AuAlS2 (P4_2/m, no. 84); GGA-PBEsol (remark: doubtful: it relaxed to a cell whose proportions differ from the given one's by over 8%); electron effective mass m* 0.50 m_e
GeSb4S7 (P-3m1, no. 164), +1.5% isotropic strain within the (0001) plane; r2SCAN+rVV10; electron effective mass m* 0.24 m_e
ScSn2TaO6 (Fm-3m); GGA-PBEsol; electron effective mass m* 0.24 m_e
Rb3TaSeTe3 (R3m); DFT-LDA; electron effective mass m* 0.92 m_e
Sr5N2Se2 (C2/m, no. 12), at p = 8 GPa; GGA-PBEsol (remark: doubtful); electron effective mass m* 0.26 m_e
KAgO2 (Pmmm, no. 47), -3% isotropic strain within the (001) plane; GGA-PBEsol; electron effective mass m* 0.68 m_e
KScS2 (C2, no. 5), in the unit cell of KAlS2; r²SCAN; electron effective mass m* 2.04 m_e
MgCd3Zn2Se6 (Cm, no. 8), -1.5% isotropic strain within the (001) plane; r²SCAN; electron effective mass m* 0.13 m_e
Hf2PtS2Se4 (Cm); HSE06+D3(BJ); electron effective mass m* 1.32 m_e
C6H5BrN2 (P-1, no. 2); r2SCAN+D4 (remark: doubtful); electron effective mass m* 7.31 m_e
Zn3SSeTe (Imm2, no. 44), +3% strain along the [010] axis, no transverse cell relaxation; vdW-DF; electron effective mass m* 0.12 m_e
Sn2ZrPbO6 (P4mm, no. 99); GGA-PBEsol; electron effective mass m* 0.36 m_e